Computed values

Compound & Space group & Theory & Result \\
\hline
C2HfTi & R-3m, No. 166 & r2SCAN meta-GGA & TDDFT absorption depth at 30.4 nm 10.9 nm; TDDFT absorption depth at 58.4 nm 7.1 nm; reflectivity at 30.4 nm (TDDFT) 1.21 %; reflectivity at 58.4 nm (TDDFT) 29.6 % \\
RbGe3As3 & Pnma & r2SCAN+rVV10 & lattice contribution to the thermal conductivity along a at 300 K (Boltzmann transport, r2SCAN functional) 1.20 W/(m·K); r2SCAN lattice thermal conductivity κ_L in the b direction at 300 K from the phonon Boltzmann equation 5.69 W/(m·K); lattice thermal conductivity along the c axis at 300 K (BTE, r2SCAN) 0.43 W/(m·K); phonon mean-free-path at a normalised accumulated thermal conductivity of 0.5 at 300 K (Peierls–Boltzmann equation, r²SCAN) 17.6 nm; directionally averaged lattice thermal conductivity κ_l at 300 K for a monoisotopic composition (Peierls–Boltzmann equation, r2SCAN) 2.55 W/(m·K); four-phonon scattering fraction for heat-carrying modes at 300 K from the Boltzmann transport equation with r2SCAN 11.0 % \\
CsO6SbTe & Imma, No. 74 & HSE06 hybrid DFT & computed bandgap energy 2.6 eV \\
CrCo2 & Cmcm & r2SCAN meta-GGA & bulk elastic modulus 143 GPa \\
LiNbO3-type O3SnZn & R3c, No. 161 & r2SCAN meta-GGA & high-frequency relative permittivity 4.32; minimum optical phonon frequency at q = 0 110 1/cm; wavenumber of the highest vibrational mode at the Brillouin zone center with TO–LO splitting 705 1/cm; mean wavenumber of the polar vibrational modes 194 1/cm \\
C3Ga2V5 & R-3m, No. 166 & r2SCAN meta-GGA & shear modulus G 143 GPa; Young's modulus E 348 GPa \\
CS3Tl2 & C2/c, No. 15 & a learned potential, harmonic, on a structure that the potential relaxed and DFT didn't & wavenumber of the lowest-lying q = 0 optical phonon computed with an ML potential (negative for an unstable mode) 32 1/cm; highest Γ-point phonon frequency without LO-TO splitting (machine-learning potential) 930 1/cm; phonon ω_min over cell-doubling q (ML potential, < 0 if imaginary) 18 1/cm; imaginary soft-mode frequency from an ML potential (most negative value, 0 if none) 0 1/cm; maximum phonon frequency (machine-learning potential) 941 1/cm; MLIP-predicted mean phonon wavenumber 244 1/cm \\
GaMn2Zn & P4/mmm, No. 123 & r2SCAN meta-GGA & ρ 7.14 g/cc; energy above the convex hull of competing phases -14 meV/atom; atomization energy per atom 2.88 eV/atom; density of states at the Fermi energy 0.40 per eV per atom \\
Nb5Sn & Cmmm, No. 65 & r2SCAN meta-GGA & enthalpy of formation -0.1 eV/atom \\
O6Rb8Sn & P63cm, No. 185 & Boltzmann equation in r2SCAN & mode-averaged phonon linewidth normalized by frequency at 300 K with the r2SCAN meta-GGA 8.2 % \\
La3AlTe6 & Cmc21 & r2SCAN meta-GGA & lattice contribution to the thermal conductivity along a at 300 K (Boltzmann transport, r2SCAN functional) 1.49 W/(m·K); r2SCAN lattice thermal conductivity κ_L in the b direction at 300 K from the phonon Boltzmann equation 1.20 W/(m·K); lattice thermal conductivity along the c axis at 300 K (BTE, r2SCAN) 1.50 W/(m·K); phonon mean-free-path at a normalised accumulated thermal conductivity of 0.5 at 300 K (Peierls–Boltzmann equation, r²SCAN) 47.6 nm; directionally averaged lattice thermal conductivity κ_l at 300 K for a monoisotopic composition (Peierls–Boltzmann equation, r2SCAN) 1.41 W/(m·K); four-phonon scattering fraction for heat-carrying modes at 300 K from the Boltzmann transport equation with r2SCAN 6.0 % \\
Al4FeSc2Si2 & I4/mmm, No. 139 & r2SCAN meta-GGA & magnetic moment 0.0 μB/atom \\
(0001) Al2C3Ti5 surface & R-3m, No. 166 & r2SCAN meta-GGA & surface energy γ 2.1 J/m² \\
AgCd2GaS4 & Pmn21 & G0W0 from r2SCAN, with spin-orbit coupling where it matters, at 300 K & hole DOS effective mass (G0W0) 1.33 m0 \\
AgBaO2 & P4/mmm, No. 123 & r2SCAN meta-GGA & enthalpy of formation -1.6 eV/atom \\
(C6H16O2N4)F2 & P21/c & HSE06+D3 & magnetic moment 0.0 μB/atom \\